First-principles data

Task: estimate the HSE06 ΔSCF on r2SCAN geometries result for an O atom (neighbours Zn at 1.96 Å (which has 4 O), Ga at 2.03 Å (5 O), In at 2.13 Å (5 O), In at 2.29 Å (6 O); 2.71 Å from the defect) at an O vacancy (charge +2; the missing O was bonded to 1 In, 1 Ga and 2 Zn; nearest metals Zn at 2.2 Å, Zn at 2.4 Å, In at 2.4 Å, Ga at 3.0 Å and In at 3.6 Å) in non-crystalline InGaZnO₄ (remark: not checked against measurements; a learned potential made the glass; includes a lasting rearrangement of the glass; without the cell's charged background, about 0.2 eV higher per unit of positive charge).
Answer: O 1s core-level shift (CLS) from the mean O binding energy in the pristine film 0.14 eV